Simulation summary

PBEsol gives a neutral Nb_{Mo} center (site 3 of 3) in ordered Ta₀.₅Nb₀.₅Mo₃ [P4/mmm, no. 123] (simulation box of 32 atoms) a density of states within about 0.4 eV of the Fermi level of 0.541 states/eV per atom.
TASK gives the P₄N₆O (010) surface [Pnnm, no. 58] (film 10.3 angstroms in thickness) an electron affinity of 3.4 eV.
r2SCAN+rVV10 predicts that Ti₅WCo₄ [P4/mmm, no. 123] has a volume of 13 Å³ per atom.
r2SCAN predicts that a Bi_{Te} center in PdTe₂ [Pa3̄, no. 205] (1 out of 16) (remark: doubtful) has a substitution energy of 0.0 eV.
revTPSS gives the NaAlSe₂ (110) surface [I4̄2d, no. 122] (film 4.7 angstroms in thickness) an electron affinity of 2.6 eV.
PBEsol gives a neutral v_{O} center (4-fold site) in LaYbO₃ [Pnma, no. 62] (40 atoms per supercell, pure elements as reference) (remark: doubtful) a formation energy of 3.1 eV.
r2SCAN-L gives MnFe₅Co₂Ni₂ [P4mm, no. 99] a density of states within about 0.4 eV of the Fermi level of 1.023 states/eV per atom, a spin polarisation near the Fermi level of -25.26 % and a largest spin moment on one atom of 2.603 μB.
HISS predicts that a two-dimensional crystal of ordered In₀.₅Al₀.₅Cl₃ [C2, no. 5] (1L) has a computed band gap of 6.1 eV.
r2SCAN predicts that AlICl6 [P21] has a computed widest gap near the Fermi level of 2.534 eV and a computed gap between filled and empty levels of 2.534 eV.
PBEsol+DMFT predicts that the TiWCr₂N₂ (110) surface [P4mm, no. 99] (film 4.1 angstroms in thickness) has a largest lasting moment of a d shell in the paramagnet of 0.321 μB, a largest instantaneous moment of a d shell of 2.062 μB and a mass enhancement of the quasiparticles of 1.263.
r2SCAN gives the Ag₂CuIn₄ (100) surface [C2/m, no. 12] (film 11.9 angstroms in thickness) a density of states within about 0.2 eV of the Fermi level of 0.338 states/eV per atom.
PET-OMat-S (machine-learned potential) predicts that Sc3Zr [P4/mmm] (remark: without LO-TO splitting) has a highest zone-center phonon of 179 cm⁻¹.